Simulation summary

Formula; Space group; Case; Functional; Remark; Energy released on relaxing charge state -1 from the equilibrium geometry of charge state 0 to its own [eV]; S (q = -1, from the q = 0 geometry)
monoclinic HfO₂; P2₁/c; F–Lu complex (FO–LuHf), O site type: 3 × Hf at mean 2.08 Å, spin polarization 0 μB at q = 0 and 1 μB at q = -1; HISS; "depends on the cell's size; from an extrapolated curve; such values missed their lab check"; 0.93; 24